First-principles data

Compound & Theory & Si-Ge bond length to the leaving ligand in the reactant [angstrom] & Total Wiberg-Mayer bond order to the dissociating ligand & Relaxed force constant of the dissociating bond [N/m] & q_Bader(leaving ligand) in the reactant [e] & Bond snapping energy (electronic, unrelaxed fragments) [kJ/mol] \\
\hline
gas-phase reaction Si(GeH3)(OMe)3 → Si(OMe)3 + GeH3 & PBE0-D3(BJ) & 2.366 & 0.87 & 166 & -0.17 & 326 \\